CoPt₃Cu₂ in Pmm2, Co_Pt (q = 0) (next to 4 Co, 1 Cu and 7 Pt), 36 atoms per supercell by r2SCAN+rVV10 → N(E) within ~0.4 eV of EF 0.770 states/eV per atom, degree of spin polarisation around EF -29.80 %, net spin magnetisation per cell 17.46 μB, max. atomic spin moment ms 2.198 μB